Formula  Space group  Case  Functional  Remark  Result
amorphous In-Ga-Zn-O (In:Ga:Zn = 2:1:2)  -  Zn atom (neighbours O at 1.85, 1.91 and 2.10 Å; nearest metal Zn at 2.73 Å; 1.89 Å from the defect) at an O vacancy (charge +1; the missing O was bonded to 1 In and 3 Zn; nearest metals Zn at 1.6 Å, Zn at 1.9 Å, In at 2.5 Å, Zn at 3.2 Å and Zn at 3.5 Å)  HSE06 on r2SCAN geometries  a learned potential made the glass; this form is never the stable one in HSE06  s-projected atomic spin population (PAW sphere) 0.037 electrons; p spin population ρp inside the atom's PAW sphere 0.042 electrons; local d spin magnetization in the PAW sphere 0.013 electrons
ZrN  Fm-3m, #225  Ti impurity, rich limits set by the pure elements or spontaneous vacancies, ignoring other compounds  DFT-r2SCAN  not checked against measurements  activation energy for interstitial diffusion at equilibrium under Zr-rich conditions, referenced to the most stable site 8.94 eV; activation energy for interstitial diffusion at equilibrium under N-rich conditions, referenced to the most stable site 11.16 eV
AlN(10-10) passivated with one NH2 group on every outermost Al and one H atom on every outermost N  -  band of the antisymmetric C-H stretch of CH3 bonded to N (the higher in wavenumber of 2 such; 3 modes per cell) at the reacting site after the step N-H* + Hf(NMe2)4 → N-Hf(NMe2)3* + HNMe2, 0.9 nm² cell  DFT-PBEsol  not checked against measurements; the product may have lower forms; rough, from few k-points  infrared intensity per cell, sum of the two in-plane polarizations 42 km/mol
MgO  Fm-3m  in tension along [110], other stresses relaxed  RPBE  -  true stress σ at a tensile strain of 1% 2.66 GPa; true stress σ at a tensile strain of 2.5% 6.29 GPa; true stress σ at a tensile strain of 5% 11.5 GPa; true stress σ at a tensile strain of 7.5% 15.7 GPa; true stress σ at a tensile strain of 10% 19.1 GPa; true stress σ at a tensile strain of 12.5% 21.7 GPa